Computed values

Crystal  Theory  Remark  F-P bond length in the transition state (breaking bond) [Å]  Absolute value of the transition-state imaginary frequency, frozen slab [cm⁻¹]  Bader charge on the adsorbate in the transition state (net) [e]  Zero-point energy contribution to the forward activation barrier [eV]
PF* dissociation to F* and P* on the Mo(110) surface  rev-vdW-DF2  -  1.75  122  -0.80  -0.02
decomposition of the PF adsorbate to F and P adatoms on mixed Al/Co-terminated CoAl(110)  rev-vdW-DF2  the saddle is mainly another motion than the bond's breaking  1.70  79  -0.58  -0.02
decomposition of the PF adsorbate to F and P adatoms on mixed Ni/Si-terminated NiSi(111)  rev-vdW-DF2  -  1.77  109  -0.98  -0.02
cleavage of fluorine from surface-bound PF₂, with PF and F both staying adsorbed, on RuAl(100) terminated by aluminum  rev-vdW-DF2  further bonds break past the saddle  1.75  72  -1.21  -0.02